Cu₂AgIn₃ in Fmm2, No. 42 / r2SCAN / magnetization M: 0.0 μB per atom
ZnCrF₄ in P-1, No. 2 / r²SCAN+U (remark: the magnetic order is undecided) / magnetization M: 0.7 μB per atom
ScRhCu2 in F-43m / r2SCAN / magnetization M: 0.0 μB per atom
NbCoAs in Pnma, No. 62 / r2SCAN / magnetization M: 0.3 μB per atom
Mn₂SBr₂ in P-3m1, No. 164 / r²SCAN+rVV10 / magnetization M: 0.0 μB per atom
Mn3O2S in C2/m / r2SCAN / magnetization M: 0.0 μB per atom
MnPt₂ in I4₁/amd, No. 141 / r2SCAN / magnetization M: 0.0 μB per atom
Sc4N in P2/m / r2SCAN / magnetization M: 0.0 μB per atom